formula, space group, system, method, remark, result
gas-phase dissociative ionization e⁻ + Mo(vinyl)F5 → Mo(vinyl)F4⁺ + F + 2 e⁻, -, -, B2GP-PLYP-D3(BJ)//ωB97X-D3(BJ), not checked against measurements, thermodynamic energy threshold E_thr at 0 K 12.12 eV
thermal ALD of Ir on Ir(111) using Ir(C2H4)2(acac) and Si2H6, -, "doses: 10 Pa for 2 s then 100 Pa for 10 s, with 5 s purges, acac: acetylacetonate", a mean-field microkinetic model on r2SCAN+rVV10//rev-vdW-DF2 (worse than guessing on published processes), "this model missed its lab check; the model has no sink for the precursor's carbon, so any that stays limits growth; unlimited, CVD-like growth from an endless supply of gas, with solid SiC favoured", net growth per cycle (GPC) of Ir at 400 °C 0.48 atoms/nm²
O vacancy in the near-interface region of a SiO2/Si3N4 heterostructure, -, "1.5 Å into the amorphous SiO2 from interface 1, at a site bonded to 2 Si", hybrid DFT (HSE06), one site in one model, integrated spin density in charge state 0 0.00 μ_B; shortest Si–Si internuclear distance across the vacancy with defect charge q = 0 2.90 Å
orthorhombic Rh2Si, Pnma, silicon vacancy, PBEsol + transition-state theory with r2SCAN vibrations, the same calculation in r2SCAN missed its lab check on diffusion in compounds; a lower path may exist, "lg D of the migrating defect in the [001] direction (c axis), D in cm² s⁻¹, 300 °C -28.3"